DFT results

Crystal, Space group, Theory, Remark, Formation enthalpy [eV atom⁻¹]
YZrB4, P6/mmm, DFT-r2SCAN, -, -0.86
AgBO2, No. 15, rVV10, -, -1.56
BaSrSeTe, No. 160, PBEsol+D3, -, -1.89
NaK2OCl, No. 127, DFT (LDA), doubtful: it includes the strain energy of another functional's geometry, -1.62
AlScZr2, No. 25, DFT (LDA), -, -0.23
InAsO2, R-3m, DFT-r2SCAN, -, -1.16
CaRhGa3, No. 107, BEEF-vdW, -, -0.52
Sr2Mg2Ag4AlIn3, Cm, PET-MAD-S 1.6 (machine-learned potential), -, -0.31
NiCuAl, No. 44, DFT-r2SCAN, -, -0.35
Rh3Ga2Al, No. 123, DFT-r2SCAN, -, -0.87
In4N2PAs, No. 160, DFT (LDA), doubtful: it includes the strain energy of another functional's geometry, -0.07
TiRuNiAl, No. 216, DFT (LDA), -, -0.68